[r2SCAN] FePt2Cu in Pmmm: EFG asymmetry (Fe) = 0.10, main component Vzz of the EFG tensor at Pt = 12.6 ×10²¹ V/m², EFG asymmetry (Pt) = 0.12
[r2SCAN] Fe3Ca2O8 in P-1: Néel temperature TN = 203 K, molecular-field ordering temperature = 512 K, Curie–Weiss θ = -551 K, magnon bandwidth = 72 meV, spin-wave velocity along the fastest direction = 24 km s⁻¹, minimum magnon velocity v_min = 3.3 km s⁻¹
[HSE06] PrBO3 in Pnma, interstitial B (remark: 4f levels left out): ε(3+/1+) − Ev = 3.90 eV, Ec − ε(3+/1+) = 2.44 eV
[r2SCAN] Ba6PdCu in P-31c: main component Vzz of the EFG tensor at Ba = -7.11 ×10²¹ V/m², EFG asymmetry (Ba) = 0.30, Ba quadrupolar coupling constant CQ (absolute value) = 40.6 MHz, maximum barium nuclear quadrupole resonance (NQR) frequency = 20.6 MHz, main component Vzz of the EFG tensor at Pd = 0.37 ×10²¹ V/m², EFG asymmetry (Pd) = 0.00
[r2SCAN + SOC] ZnIr5Cr4 in P4/mmm: MAE density = -15.6 MJ/m³, MAE = -3.3 meV per magnetic atom
[r2SCAN + SOC] Rb3Mn2SnCl9 in P-3m1: orbital magnetic moment of manganese with spins along c = 0.005 μ_B, orbital moment of Mn for a-axis magnetisation = 0.005 μ_B
[r2SCAN with HSE06 band edges] tetragonal NbLaO4, Nb-on-La antisite defect: PL band width W(300 K) for hole capture by the +1 state = 0.58 eV
[r2SCAN + SOC] La2Co5Ga4 in Fmmm: orbital moment of La for a-axis magnetisation = -0.019 μ_B